Calculated properties

## dried a-SiO<sub>2</sub> slab with a free OH coverage of 1.4 nm⁻² and strained Si exposed at the surface, C atom (bonded to 3 H, and to Si of the surface) of intact adsorbed AlMe3, coverage 0.69 × 10¹⁴ cm⁻²
PBEsol ΔSCF on r2SCAN+rVV10 geometries results
remark: not checked against measurements; one small patch, and a learned potential made the glass; the surface is metastable, as it has a lower form; partly dissociated, with a bond stretched by over 18%; at best metastable, as a reacted form is lower
C 1s core-level shift with respect to C bound to 3 H and Al in gaseous TMA: 1.00 eV